First-principles data

According to rev-vdW-DF2, the band of the scissor of CH2 bonded to C and N (mixed with the antisymmetric deformation of CH3 bonded to C; 2 modes per cell) at the reacting site after the step O-H* + SiMe3(NEt2) → O-SiMe2(NEt2)* + CH4 on alpha-cristobalite SiO2 (101) surface carrying 4.9 × 10¹⁴ single silanols/cm² (A_cell = 1.6 nm²) (remark: not checked against measurements; the product may have lower forms) has a surface-normal component of the infrared intensity per cell of 0.9 km/mol. According to GGA-PBEsol, the band of the scissor of NH2 bonded to Si (3 modes per cell) at the reacting site after the step N-H* + Hf(MeCp)2Me(OMe) → N-Hf(MeCp)2(OMe)* + CH4 on β-phase Si3N4 (0001) surface with areal densities of 6.0 NH2/nm² and 6.0 NH/nm² (A_cell = 1.5 nm²) (remark: not checked against measurements; the product may have lower forms; rough, from few k-points) has a total in-plane IR intensity per cell (both components added) of 18 km/mol. At the r²SCAN+rVV10 level, the band of the umbrella of CH3 bonded to C (mixed with the wag of CH2 bonded to C and N; 5 modes per cell) at the reacting site after the step Hf(NEtMe)4 → Hf(NEtMe)3* + NEtMe* on clean silicon (100) surface with p(2×2) dimer buckling (A_cell = 1.2 nm²) (remark: not checked against measurements; the product may have lower forms) shows a surface-normal component of the infrared intensity per cell of 14 km/mol. At the r²SCAN+rVV10 level, the band of the bend of OH bonded to Ga (mixed with the Mo-O stretch of OH bonded to Mo; one mode per cell) at the reacting site after the step O-MoO2Cl* + H2O → O-MoO2(OH)* + HCl (earlier: MoO2Cl2 binds at O-H and loses Cl as HCl) on a-InGaZnO4 surface at a coverage of 6.9 OH/nm² (A_cell = 1.2 nm²) (remark: not checked against measurements; one small patch, and a learned potential made the glass; the product may have lower forms) shows a surface-normal component of the infrared intensity per cell of 5.3 km/mol.